Compound	System	Method	Remark	Bond dissociation energy at 0 K [eV]
bond scission in a free B(OH2) molecule yielding B and H2O	-	r2SCAN-D4//ωB97X-D3(BJ)	not checked against measurements; the neutral has a lower form	0.37
the gas-phase dissociation NMe2Pr → nPr + NMe2	parent molecule: N,N-dimethylpropylamine	PBE0-D3(BJ)//ωB97X-D3(BJ)	not checked against measurements	3.12
gas-phase dissociation Ti(NH2)3(NMe2) → Ti(NH2)2(NMe2) + NH2	-	B2GP-PLYP-D3(BJ)//ωB97X-D3(BJ)	not checked against measurements	3.81
the gas-phase dissociation Ru(Me-amd)(CO)2 → Ru(CO)2 + Me-amd	Me-amd: N,N'-dimethylacetamidinato	PBE0-D3(BJ)//ωB97X-D3(BJ)	not checked against measurements	3.96
gas-phase dissociation SnF4(thf) → SnF4 + THF	thf: tetrahydrofuran	PBE0-D3(BJ)//ωB97X-D3(BJ)	not checked against measurements	0.99
gas-phase dissociation SnMe(OMe)3 → Sn(OMe)3 + CH3	-	PBE0-D3(BJ)//ωB97X-D3(BJ)	not checked against measurements	2.75
the gas-phase dissociation SiH2(NsBu2) → SiH2 + NsBu2	-	ωB97M-V//ωB97X-D3(BJ)	not checked against measurements	2.76
gas-phase dissociation TiCpH2 → TiCpH + H	-	ωB97M-V//ωB97X-D3(BJ)	not checked against measurements	2.42
gas-phase dissociation WOCl4(OMe2) → WOCl4 + Me2O	-	ωB97M-V//ωB97X-D3(BJ)	not checked against measurements	0.75
gas-phase SOF2 fragmenting into SOF and atomic fluorine	-	PBE0-D3(BJ)//ωB97X-D3(BJ)	not checked against measurements	3.87
gas-phase dissociation PMe2Ph → PMe2 + Ph	-	PBE0-D3(BJ)//ωB97X-D3(BJ)	not checked against measurements	3.46
reaction CH2CHO(g) → HCO(g) + CH2(g)	parent molecule: vinoxy radical	r2SCAN-D4//ωB97X-D3(BJ)	not checked against measurements	4.14
gas-phase InH(OH)2 fragmenting into In(OH)2 and atomic hydrogen	-	ωB97M-V//ωB97X-D3(BJ)	not checked against measurements	2.93
bond scission in a free Pd(PF3) molecule yielding Pd and PF3	-	CCSD(T)//ωB97X-D3(BJ)	not checked against measurements	2.07
gas-phase WSF3 fragmenting into WF3 and atomic sulfur	-	ωB97M-V//ωB97X-D3(BJ)	not checked against measurements; a ground state's spin is unsure	4.83
gas-phase CO2 fragmenting into CO and atomic oxygen	-	CCSD(T)//ωB97X-D3(BJ)	not checked against measurements	5.35